Computed values

| Formula | Space group | Case | Functional | Remark | Result |
|---|---|---|---|---|---|
| cubic perovskite TlNiF3 | Pm-3m | - | r2SCAN | not the ground state | shear modulus (Hill average) 40.15 GPa; Young's modulus (Hill average) 105.1 GPa; elastic constant C11 148.5 GPa; elastic constant C12 62.91 GPa; elastic constant C44 38.46 GPa; largest spin moment on one atom 1.792 μB |
| Al₇N₂P₂As₃ | Cm, no. 8 | - | PBEsol | - | hole mass (harmonic mean over directions) 0.400 m_e; shear modulus (Hill average) 47.60 GPa; Young's modulus (Hill average) 122.3 GPa; Poisson's ratio (Hill average) 0.285; Vickers hardness (empirical estimate) 7.187 GPa |
| MnCu₅Al | P4/mmm, no. 123 | - | PBEsol | not the ground state | net moment 0.00 μB/atom |
| Cs₂BaPb₂Te₄ | C2/m, no. 12 | - | HSE06 | - | energy of formation -1.05 eV/atom |
| Co₆Mg₃Al₂Si | Immm, no. 71 | under an applied pressure of 4.5 GPa | AM05 | - | density of states within about 0.4 eV of the Fermi level 0.650 states/eV per atom |
| Ga₃Al₅N₇As | P3m1, no. 156 | - | vdW-DF2 | - | density of states within about 0.4 eV of the Fermi level 0.077 states/eV per atom |
| Ti2TaV3C4 | P-3m1 | - | optB86b-vdW | - | net moment 0.18 μB/atom |
| Sc₃As₄ | I4̄3d, no. 220 | using the U₃As₄ cell parameters | BLYP | - | calculated band gap 0.00 eV |
| Ga₂SnGeSb₂Te₈ | Pm, no. 6 | - | r2SCAN+rVV10 | - | mean distance from the Ga site to its 6 nearest neighbours 2.981 Å |
| CaZn7O12 | Im-3 | +2% biaxial strain in the (001) plane | PBEsol | - | density of states within about 0.4 eV of the Fermi level 0.876 states/eV per atom; energy relative to the unstrained cell 4.202 meV/atom; mean in-plane stress, positive in tension 3.309 GPa |
| HfZr₃Co₄Ni₄In₄ | P4̄3m, no. 215 | - | mBEEF | doubtful: it includes the strain energy of another functional's geometry | energy of formation -0.49 eV/atom |
| Sb₂STe₂ | P2/m, no. 10 | +1% strain applied along the [010] axis | r2SCAN+D3(BJ) | - | calculated smallest direct gap 0.331 eV |
| In₇GaP₅Sb₃ | R3m, no. 160 | - | PET-MAD-S 1.6 (machine-learned potential) | - | shear modulus (Hill average) 26.66 GPa; Young's modulus (Hill average) 68.99 GPa; elastic constant C11 95.21 GPa; elastic constant C12 37.50 GPa; elastic constant C13 32.06 GPa; elastic constant C33 109.3 GPa |
| V4TiC5 | R-3m | at 6 GPa | HSE06 | - | density of states within about 0.2 eV of the Fermi level 0.222 states/eV per atom |
| Ag₁₂AuSb₃ | Fmm2, no. 42 | - | r2SCAN | - | volume 18.9 Å³/atom |
| LiCd₂AlSe₄ | I4̄, no. 82 | - | PET-MAD-S 1.6 (machine-learned potential) | - | energy of formation -1.02 eV/atom |
| LiVRhTl | F4̄3m, no. 216 | - | r2SCAN | - | bulk modulus 138 GPa |
| BaCaMg₄Bi₄ | Cmme, no. 67 | - | PET-MAD-S 1.6 (machine-learned potential) | - | lowest optical phonon at the zone centre (negative if imaginary) 17.29 cm⁻¹ |
| Y₂GeC | P6₃/mmc, no. 194 | - | HSE06 | without LO-TO splitting | top optical phonon 517 cm-1 |
| C₂₈H₂₆Ge₂ | P1̄, no. 2 | - | rVV10 | - | volume 10.4 Å³/atom |
| BaCrF₆ | Fm3̄m, no. 225 | - | r2SCAN | - | density 2.933 g/cm³; mean distance to the nearest neighbour 1.920 Å; lattice constant a 8.824 Å; mean distance from the Ba site to its 6 nearest neighbours 2.587 Å |
| Sn3Zr2SSe9 | P3m1 | - | PET-OMat-S+D3(BJ) (machine-learned potential) | - | shear modulus (Hill average) 22.02 GPa; Young's modulus (Hill average) 55.35 GPa; elastic constant C11 109.0 GPa; elastic constant C12 32.49 GPa; elastic constant C13 12.64 GPa; elastic constant C33 45.69 GPa |
| PdAgCuO₄ | Imma, no. 74 | - | MACE-MPA-0 (machine-learned potential) | - | energy of formation -0.48 eV/atom |
| CdBe₂HgSe₄ | I4̄2m, no. 121 | - | LDA | doubtful: the result may owe much to the strain of another method's geometry | calculated smallest direct gap 0.882 eV |
| SrCdSSe | R3m, no. 160 | - | HSE06 | - | volume 25.1 Å³/atom |
| BeMg₂Se₂Te | P3m1, no. 156 | - | SCAN0 | - | calculated smallest direct gap 4.173 eV |
| NpPd₂Ge₂ | I4/mmm, no. 139 | - | BEEF-vdW | - | energy of formation -0.52 eV/atom |
| Al₂Ga₃N₃As₂ | C2, no. 5 | under biaxial strain of +1.5% in the (001) plane | r2SCAN | - | energy relative to the unstrained cell 4.717 meV/atom; mean in-plane stress, positive in tension 3.413 GPa |
| Pt₄S | P4̄2₁c, no. 114 | under an applied pressure of 5 GPa | SCAN | - | density of states within about 0.2 eV of the Fermi level 0.460 states/eV per atom |
| Ta₄Ti₅ | I4/mmm, no. 139 | - | r2SCAN | - | energy of formation 0.11 eV/atom |
| Cr₂TiW₂N₅ | P3m1, no. 156 | under biaxial strain of +2% in the (0001) plane | PBEsol | - | lattice constant a 2.853 Å; lattice constant c 13.40 Å; density 10.36 g/cm³; mean distance to the nearest neighbour 2.107 Å; shortest distance from Ti to its first shell of neighbours 2.134 Å; longest distance from Ti to its first shell of neighbours 2.189 Å |
| CdHgZn₂Te₄ | Pm, no. 6 | - | LMBJ | - | mean electron mass 0.13 m_e |